First-principles data

O-precovered Ir(111)-(2×2) (¼ ML, fcc hollows) after F uptake of 23.6 per nm², removal of one surface atom as IrF3(g), surface area of 1.02 nm² per cell by r²SCAN+rVV10 (remark: not checked against measurements; a rebuilt layer, which a real surface needn't reach; an upper bound) → E_removal (easiest site found, any ligands from the surface) 4.11 eV
β-Ga2O3 (space group C2/m), gallium-site lithium next to a missing oxygen atom, O site with 3 Ga neighbours at a mean 1.91 Å and Ga site with 6 O neighbours at a mean 2.00 Å, magnetic moment 1 μ_B at q = -1 and 0 μ_B at q = -2, metastable configuration at q = -2 by HSE06 hybrid DFT (remark: one charge is never the lowest (negative U); such values missed their lab check) → E(q = -1, R_eq of q = -2) − E(q = -1, R_eq of q = -1) 1.86 eV, Huang–Rhys factor on the q = -1 potential energy surface, starting from the q = -2 structure 66, effective phonon energy ħΩ in charge state -1, along the -1/-2 configuration coordinate 25 meV, E(q = -2, R_eq of q = -1) − E(q = -2, R_eq of q = -2) 1.31 eV, Huang–Rhys factor on the q = -2 potential energy surface, starting from the q = -1 structure 47, effective phonon energy ħΩ in charge state -2, along the -1/-2 configuration coordinate 23 meV
solid Pb(C13H22NS2)2 (C13H22NS2 has SMILES S=C([S-])N(C1CCCCC1)C1CCCCC1), molecular crystal, sp. gr. P21/c, Z(primitive) = 4 by r²SCAN+rVV10//rev-vdW-DF2 (remark: the same calculation in rev-vdW-DF2 missed its lab check on differences between like compounds) → magnitude of the static lattice energy (vibrations neglected) 221.7 kJ mol⁻¹, sublimation enthalpy at 298 K from the static energy with a −2RT correction 216.8 kJ mol⁻¹
hexagonal GeO2, oxygen-site fluorine next to oxygen-site fluorine, charge -1, spin 1/2, about C1 symmetry, nucleus: Ge with 3 O at 1.81 to 1.82 Å and 1 Ge at 2.67 Å, 2.67 Å from the atom with the most spin by r²SCAN on HSE06 geometries (remark: this charge is never the stable one; the isotropic part lacks core polarization) → ⁷³Ge Fermi contact hyperfine interaction -618 MHz, ⁷³Ge dipolar hyperfine constant T (A∥ = a_iso + 2T) -8.77 MHz
homogeneous gas reaction in which SiH(CH3)3 and SiCl(CH3)3 swap ligands to yield SiHCl(CH3)2 and Si(CH3)4 by r²SCAN-D4//ωB97X-D3(BJ) (remark: not checked against measurements) → 298 K enthalpy of the transition structure for elementary step 2 of 2 on the singlet PES relative to infinitely separated reactants 209.5 kJ mol⁻¹
Ge(100)-(2×1), with one Br on each dimer atom, etch step (*Ge)2GeBr2 + HCl(g) → (*Ge)GeBr2Cl + *GeH (HCl breaking the Ge-Ge back bond; once the site has reacted with 1 Br2), 1.28 nm² cell by rev-vdW-DF2//r²SCAN+rVV10 (remark: r2SCAN+rVV10 missed its lab check on barriers; includes the strain of a crowded layer; one ligand starts as a bridge to another atom; other bonds change too) → activation barrier from an intermediate 1.39 eV, transition-state energy relative to the separated reactants 0.77 eV, reverse barrier 0.87 eV, effective barrier (largest energy rise from an earlier to a later state along the pathway) 1.39 eV
ordered Hf0.5Zr0.5O2 (space group P-1), zirconium-site palladium, alloy with an ordered atomic arrangement by HSE06 hybrid DFT → Pd–O nearest-neighbour bond length for charge -3 2.07 Å, magnitude of the Pd displacement from its lattice site for defect charge -3 0.78 Å, Pd–O nearest-neighbour bond length for charge -4 1.96 Å, magnitude of the Pd displacement from its lattice site for defect charge -4 1.25 Å
atomic Cl adsorbed on Si-terminated C54-TiSi2(111) precovered with 1.7 C6H6 per nm², in-plane cell area 1.82 nm² by rev-vdW-DF2 → Bader charge on the adsorbate (net) -0.70 e, change in work function due to adsorption 0.06 eV, ω_max of the adsorbate (harmonic) 212 cm^-1
chlorine-doped GeO2 in the rutile (P42/mnm) structure (Cl on 3.12% of O sites, 2.2×10²¹ Cl atoms per cm³), periodic charge-neutral doping, pristine r2SCAN lattice constants, SOC not included by TASK on r²SCAN geometries (remark: the same calculation in HSE06 missed its lab check) → theoretical change in E_g with doping (host-like valence edge to host-like conduction edge) -0.061 eV
a-Si2N2O slab carrying 1.7 NH2, 3.4 OH and 3.4 NH per nm² of surface, etch step (*N)(*O)2Si(NH2) + HF(g) + NH3(g) → (*O)2SiF(NH2) + *NH + NH3(g) (HF breaking the Si-N back bond, with NH3 as the proton's relay), 1.18 nm² slab cell, reaction at the Si with starting bonds of 1.63 and 1.64 Å to O and 1.71 and 1.72 Å to N, of which the 1.72 Å one is cleaved by r²SCAN+rVV10 (remark: its edge-sharing tetrahedra may be unusually reactive; one patch of a glass that a learned potential made; one site of one small amorphous model; the surface is metastable, as it has a lower form) → vacuum-aligned highest occupied level of the product slab, free of gaseous products -5.48 eV, position of the slab's lowest empty electronic level after the step and loss of any gaseous product (vacuum level set to zero) -1.08 eV, change in outward dipole moment per cell after the reaction step and removal of any gaseous product, relative to the surface before the step 0.07 e Å
the reaction CH3CH(CH3)OH* → CH3CH(CH2)OH* + H* on Mo(110) precovered with 5.3 I per nm², 1.12 nm² cell by rev-vdW-DF2 (remark: this method missed its lab check on clean surfaces' barriers; the barrier may be too high, as the path starts above the reactants' lowest state) → forward activation barrier from the adsorbed reactant 1.13 eV, transition-state energy referenced to the vapor-phase reactant 0.41 eV, transition-state energy relative to that on the clean surface, both referenced to the gas phase 0.75 eV
MgO (space group Fm-3m), magnesium-site boron next to magnesium-site boron, charge -1, C2v symmetry, local vibrational mode: the 2nd highest of 5, shared by the defect's B and B by r2SCAN meta-GGA (remark: its lab check passed, but had no case like this) → ω_harm 977 cm^-1, harmonic vibrational wavenumber after ¹¹B → ¹⁰B substitution at both B sites of the defect 1009 cm^-1
F adsorbed on clean Au(100), coverage 23.8 nm⁻², surface area of 1.34 nm² per cell by r²SCAN+rVV10 (remark: a rebuilt layer, which a real surface needn't reach; from a provisional projection) → average ICOHP of the intact Au–Au back bonds before surface modification, for a lifted surface Au that binds 4 added F -0.83 eV, avg. ICOHP, intact back bonds to Au (modified surface, lifted surface Au bonded to 4 added F) -0.05 eV
Si4O5N2 film on the Si(001) substrate, regular Si-Si bond with added 2 H (charge 0; 1.0 Å into the Si from the interface; nearest its centre are Si at 0.7 Å, H at 0.8 Å and O at 2.0 Å) in a stack by PBEsol on HSE06 geometries (remark: atoms' shifts narrowly missed their lab check; one small model of the interface; a bond of the stack has broken) → defect-induced Si 2p core-level binding-energy shift without final-state effects, for an individual atom 4.5 Å from the defect centre -0.08 eV, defect-induced Si 2p core-level binding-energy shift without final-state effects, for an individual atom 4.6 Å from the defect centre -0.06 eV, defect-induced Si 2p core-level binding-energy shift without final-state effects, for an individual atom 4.7 Å from the defect centre 0.00 eV, defect-induced N 1s core-level binding-energy shift without final-state effects, for an individual atom 4.8 Å from the defect centre -0.11 eV, defect-induced Si 2p core-level binding-energy shift without final-state effects, for an individual atom 5.4 Å from the defect centre -0.02 eV, defect-induced Si 2p core-level binding-energy shift without final-state effects, for an individual atom 5.5 Å from the defect centre -0.02 eV
wurtzite Al0.75Sc0.25N co-doped with Mg (4.17% of cation sites) and Si (4.17% of cation sites), cell relaxed to zero stress, single Al32Sc12Si2Mg2N48 SQS, all units switched together via the layered hexagonal phase by HSE06 on r²SCAN+rVV10 geometries → theoretical E_gap (at the transition state) 3.21 eV
reaction ZrCpCl3* + H* → ZrCpCl2* + HCl* on Al-terminated D023-ZrAl3(110) by harmonic transition-state theory on optB88-vdW//rev-vdW-DF2 (remark: the same calculation in rev-vdW-DF2 missed its lab check on barriers; the path's real top is probably higher; only an estimate, as no saddle converged) → base-10 logarithm of the per-site forward rate constant in s⁻¹ at 200 °C and unit coverages -2.9, base-10 logarithm of the per-site forward rate constant in s⁻¹ at 300 °C and unit coverages -0.1, base-10 logarithm of the per-site forward rate constant in s⁻¹ at 400 °C and unit coverages 1.9, log10 of the reverse reaction rate per site in s⁻¹ at unit coverages and 300 °C 10.6